DFT results

Crystal, Symmetry, Case, Functional, Remark, Result
LiTlInNbTe4, "I222, orthorhombic", -, DFT (r2SCAN), doubtful, directionally averaged hole effective mass (harmonic mean) 0.678 m_e
LaRhP, "I4_1md, tetragonal", -2.4% uniaxial strain along [110], PBEsol+DMFT, -, highest long-lived on-site d-electron moment in the paramagnetic (PM) phase 0.056 μB; maximum instantaneous local moment of a d shell 1.181 μB; quasiparticle mass enhancement factor m*/mb 1.062
half-Heusler TiPdSn, F-43m, -, PET-OMAD-S (machine-learned potential), -, polycrystalline longitudinal sound velocity 4.955 km/s; transverse elastic wave velocity in the polycrystal 2.449 km/s; Debye temperature ΘD from the average sound velocity 305.7 K
Al2CTe, I-42d, -, DFT (r2SCAN), -, directionally averaged hole effective mass (harmonic mean) 0.413 m_e
Ti3WAl4, "C2/m, monoclinic", -, HISS, -, N(E) within ~0.2 eV of EF 0.435 states/eV per atom
FePtNi10, "C2/m, monoclinic", -2.4% uniaxial strain along [010], DFT (r2SCAN), -, frequency of the lowest Γ-point optical mode (negative values denote imaginary frequencies) 105.3 cm⁻¹
GaAl4As5, Cm, -, PET-MAD-S 1.6 (machine-learned potential), without LO-TO splitting, top zone-centre optical mode 371 cm⁻¹
BaSrI2Cl2, "R3m, rhombohedral", -, r²SCAN+D3(BJ)-ATM, -, volume 38.1 Å³/atom
Cs2Be2BrCl5, Cm, -, DFT (PBEsol), -, formation energy -1.74 eV per atom
ZrTiS2Se2, P3m1, -, rVV10, -, formation energy -1.36 eV per atom
Cd2MgSTe2, "Cm, monoclinic", -, DFT (PBEsol), -, volume 30.2 Å³/atom
Ag2SrSnCl6, "R3, rhombohedral", -, DFT (PBEsol), -, average electronic part of the relative permittivity 4.082; isotropically averaged refractive index n(λ → ∞) 2.020; extraordinary minus ordinary refractive index -0.038